Simulation summary

Task: estimate the r²SCAN result for an O atom (bonded to 3 In and 1 Ga; 2.61 Å from the defect) at an O vacancy holding one H (charge +1; as H on metal; the missing O was bonded to 1 In and 3 Zn; nearest metals Zn at 1.9 Å, Zn at 2.0 Å, In at 2.0 Å, Zn at 2.8 Å and Zn at 3.3 Å) in InGaZnO₄ in the amorphous phase (remark: not checked against measurements; a learned potential made the glass; includes a lasting rearrangement of the glass; without the cell's charged background, about 0.2 eV higher per unit of positive charge; with the core hole its sign may differ).
Answer: initial-state O 1s binding-energy shift (relative to its element's mean in the defect-free film) -0.15 eV and initial-state O 1s binding-energy shift (relative to the same atom without the defect) 0.06 eV